Q: What does ωB97X-D3(BJ) give for the transition state of the gas-phase protolysis Pt(CH3)2(CO)2 + CH3CH2OH → Pt(CH3CH2O)(CH3)(CO)2 + CH4 (singlet path)?
A: The bond-forming H···C distance is 1.36 Å and the Mayer bond order (MBO) of the H–C bond being formed is 0.52.

Task: estimate the r2SCAN+rVV10 result for an antiparallel bilayer of GaSe-type AlS sliding from AbbA BaaB to AbbA CbbC stacking (bottom-up stacking notation, uppercase anions).
Answer: fixed lattice constant (a = a_monolayer) 3.557 Å

Q: What does GGA-PBEsol give for the band of the O-H stretch of hydrogen-bonded OH bonded to Si (one mode per cell) at the reacting site after the step O-Hf(OMe)3* → O-HfH(OMe)2* + H2C=O (earlier: Hf(OMe)4 monomer binds at O-H and loses OMe as MeOH) on α-cristobalite SiO2(101) with 4.9 single silanols per nm² (1.6 nm² cell) (remark: such values missed their lab check in r2SCAN+rVV10; another conformer than in r2SCAN+rVV10; the product may have lower forms)?
A: The ω_harm is 3029 cm^-1.

Task: estimate the r²SCAN result for titanium incorporated on the hafnium sublattice in ordered Hf0.5Zr0.5O2 (Pc) (net magnetization 1 μB (q = +1), 0 μB (q = 0)) (remark: the same atoms are lower as another defect; one charge would lose its carrier to a band; such energies were too low in their lab check).
Answer: photon energy of vertical emission on electron capture at charge +1, if radiative 3.42 eV